Task: estimate the r2SCAN+rVV10 result for an unsupported 8-cation-layer (101) slab cleaved from ferroelectric o-Hf$_{0.5}$Zr$_{0.5}$O$_{2}$ (Pca21) (polar axis c, Hf and Zr in alternate planes, at +1.5% biaxial strain, with 1 × (OH⁻ added on the positive face and H⁺ added on the negative face) per 38 Å² cell) (remark: not checked against measurements).
Answer: mean QTAIM charge of the cations in cation plane 7 from the surface at the positive end of the polarization 2.67 e and mean QTAIM charge of the cations in cation plane 8 from the surface at the positive end of the polarization 2.60 e